Calculated properties

formula	space group	system	method	remark	result
monoclinic V2Nb3TaC3	Cm, #8	strained +6.75% in shear between [001] and [010]	MACE-MPA-0 (machine-learned potential)	-	energy difference ΔE with respect to the unstrained lattice 10.72 meV atom⁻¹; shearing stress 3.886 GPa
tetragonal Si2CGe	I-42d, #122	ε_biax = +1% in the (001) plane	GFN1-xTB (tight binding)	-	energy difference ΔE with respect to the unstrained lattice 1.786 meV atom⁻¹; direction-averaged in-plane stress σip (positive for tension) 1.757 GPa
trigonal Sn2AuLi	P-3m1, #164	uniaxial strain ∥ [0001]: -1.5%, transverse dimensions constant	TPSS	doubtful	energy difference ΔE with respect to the unstrained lattice 0.852 meV atom⁻¹
orthorhombic Ti2NbHfO8	Cmm2, #35	strained +1.5% in shear between [100] and [001]	SevenNet-0 (machine-learned potential)	-	energy difference ΔE with respect to the unstrained lattice 0.707 meV atom⁻¹; shearing stress 1.300 GPa
orthorhombic WTa	Cmmm, #65	[100] axis strained uniaxially by +3%	PET-OMAD-S (machine-learned potential)	-	energy difference ΔE with respect to the unstrained lattice 7.707 meV atom⁻¹; axial stress under uniaxial loading (tensile positive) 5.179 GPa
zircon (ZrSiO4)	-	[001] axis strained uniaxially by -0.75%	DFT (PBEsol)	-	energy difference ΔE with respect to the unstrained lattice 0.773 meV atom⁻¹; axial stress under uniaxial loading (tensile positive) -2.860 GPa
rhombohedral Nb3Ta4C7	R-3m, #166	ε_biax = +1% in the (0001) plane	PET-OMat-S (machine-learned potential)	-	energy difference ΔE with respect to the unstrained lattice 3.443 meV atom⁻¹; direction-averaged in-plane stress σip (positive for tension) 4.843 GPa
orthorhombic Ga2MoSc	Pmm2, #25	ε_biax = -1% in the (001) plane	PET-OMat-S (machine-learned potential)	-	energy difference ΔE with respect to the unstrained lattice 2.224 meV atom⁻¹; direction-averaged in-plane stress σip (positive for tension) -2.033 GPa
Ge2SiN4	Imma	+3.6% shear strain between [001] and [100]	MACE-MPA-0 (machine-learned potential)	-	energy difference ΔE with respect to the unstrained lattice 8.748 meV atom⁻¹; shearing stress 8.172 GPa
trigonal Al2Ta3Ti3C4	P-3m1, #164	strained +1.5% in shear between [1-100] and [0001]	PET-MAD-S 1.6 (machine-learned potential)	-	energy difference ΔE with respect to the unstrained lattice 1.355 meV atom⁻¹; shearing stress 2.211 GPa
orthorhombic VTaO5	Pmm2, #25	strained +1.5% in shear between [010] and [001]	MACE-MPA-0 (machine-learned potential)	-	energy difference ΔE with respect to the unstrained lattice 0.523 meV atom⁻¹; shearing stress 0.831 GPa
Al3V3N8	R-3m	-4.5% biaxial strain in the (0001) plane, other dimensions held	DFT (PBE)	-	energy difference ΔE with respect to the unstrained lattice 74.96 meV atom⁻¹; direction-averaged in-plane stress σip (positive for tension) -29.42 GPa
rhombohedral NbNaN2	R-3m, #166	biaxially strained by +3% in the (0001) plane, cell otherwise fixed	PET-MAD-S 1.6 (machine-learned potential)	-	energy difference ΔE with respect to the unstrained lattice 30.16 meV atom⁻¹; direction-averaged in-plane stress σip (positive for tension) 12.85 GPa
HfZr3O8	P-42m	+2% biaxial strain in the (001) plane	DFT (PBEsol)	-	energy difference ΔE with respect to the unstrained lattice 14.76 meV atom⁻¹; direction-averaged in-plane stress σip (positive for tension) 10.77 GPa
orthorhombic NbFeBa2O6	Amm2, #38	ε_biax = -1% in the (001) plane	CHGNet 0.3.0 (machine-learned potential)	-	energy difference ΔE with respect to the unstrained lattice 1.710 meV atom⁻¹; direction-averaged in-plane stress σip (positive for tension) -1.966 GPa
hexagonal Al3PdNiNd	P6_3/mmc, #194	ε_biax = -1% in the (0001) plane	SevenNet-0 (machine-learned potential)	-	energy difference ΔE with respect to the unstrained lattice 1.978 meV atom⁻¹; direction-averaged in-plane stress σip (positive for tension) -1.854 GPa
wurtzite AlN	P63mc	+1% uniaxial strain along [0001]	MEAM (force field)	-	energy difference ΔE with respect to the unstrained lattice 0.794 meV atom⁻¹; axial stress under uniaxial loading (tensile positive) 2.468 GPa
hexagonal Os2Zr	P6_3/mmc, #194	ε_biax = +1.2% in the (0001) plane	PET-MAD-S 1.6 (machine-learned potential)	-	energy difference ΔE with respect to the unstrained lattice 6.720 meV atom⁻¹; direction-averaged in-plane stress σip (positive for tension) 5.231 GPa
ReMoS4	-	2D form, uniaxially strained in-plane by -0.5%, normal to a shortest lattice vector	PET-OMAD-S (machine-learned potential)	-	energy difference ΔE with respect to the unstrained lattice 0.228 meV atom⁻¹; uniaxial stress as force per unit width (positive for tension) -0.527 N/m
kesterite-type SnZnCu2S4	-	strained +1.12% in shear between [100] and [001]	DFT (LDA)	-	energy difference ΔE with respect to the unstrained lattice 0.360 meV atom⁻¹; shearing stress 0.546 GPa
monoclinic AlGa2InO6	Cm, #8	ε_biax = +1% in the (100) plane	SevenNet-l3i5 (machine-learned potential)	-	energy difference ΔE with respect to the unstrained lattice 1.717 meV atom⁻¹; direction-averaged in-plane stress σip (positive for tension) 2.358 GPa
SnGe5N8	R-3m	+1% uniaxial strain along [1-100]	DFT (PBE)	-	energy difference ΔE with respect to the unstrained lattice 1.110 meV atom⁻¹; axial stress under uniaxial loading (tensile positive) 3.450 GPa
trigonal Sn2TiS4Se2	P3m1, #156	strained +4.5% in shear between [1-100] and [0001]	rev-vdW-DF2	-	energy difference ΔE with respect to the unstrained lattice 1.528 meV atom⁻¹; shearing stress 0.516 GPa
tetragonal NbP	I4_1md, #109	ε_biax = -1% in the (001) plane	MACE-MPA-0 (machine-learned potential)	-	energy difference ΔE with respect to the unstrained lattice 4.012 meV atom⁻¹; direction-averaged in-plane stress σip (positive for tension) -4.212 GPa